Computed values

Calculations on the (0 0 1) face of marcasite-type nickel diselenide (9.1 Å thick film) with DFT-r2SCAN yield a mean nearest-neighbor separation of 2.342 Å, a geometric slab thickness excluding atomic radii of 7.288 Å and a minimum interatomic distance of 2.245 Å.

Calculations on tetragonal germanium phosphide with DFT-PBEsol yield a DOS within ~0.2 eV of EF of 0.201 states/eV per atom and a mean carrier speed at the Fermi energy of 15.04 10⁵ m/s.

Calculations on a N-for-O substitution (NO) (site 1 of 3) in calcium selenate (No. 64) (1/16 substitution) with DFT-HSE06 yield a unit-cell parameter a of 7.223 Å, a b of 14.61 Å, a lattice parameter c of 6.447 Å, a mean distance between the dopant and the closest atom of 1.738 Å and a change in cell volume per atom of 1.179 %.

Calculations on a neutral N-on-Br antisite in Ba2CN2BrI (Cm) (28-atom cell) with DFT-PBEsol (remark: doubtful: it relaxed to a cell whose proportions differ from the given one's by over 8%) yield a total magnetic moment per cell of 2 μB and a maximum site-projected spin moment of 1.669 μB.